Simulation summary

r2SCAN+U gives triclinic Li₄CoF₇ in P1 a density of 3.04 g/cc and an energy relative to competing phases of 32 meV atom⁻¹.

r2SCAN predicts that ScZrTi2As2 in I4mm has a shear modulus G of 79 GPa and a Young's modulus of 197 GPa.

rev-vdW-DF2 predicts that tetragonal BaSrZn in P4/nmm has a net magnetization of 0.00 Bohr magnetons per atom.

r2SCAN predicts that the (111) surface of SnS2 in Fd-3m has a γ_surf of 0.38 J m-2.

r2SCAN predicts that Nb3BeC in Cmcm has an intrinsic London penetration depth from r²SCAN, with any correction for spin-orbit coupling of 60 nm, a coherence length ξ of the defect-free superconductor from r2SCAN, with any correction for spin-orbit interaction of 2311 nm, an electron–phonon coupling constant times mean square phonon energy (r2SCAN, including any spin–orbit correction) of 404 meV² and a logarithmic average phonon frequency ω_log in r2SCAN, including any spin-orbit correction of 23.8 meV.

r2SCAN gives rhombohedral Pt₃Au₂ in R-3m a volume of 16.1 Å³ per atom.

r2SCAN gives the (112) facet of ω-RuCu₂Al₇ a work function of 4.22 eV.

r2SCAN gives the (221) facet of cubic VPd₃ in Pm-3m a γ_surf of 1.78 J m-2.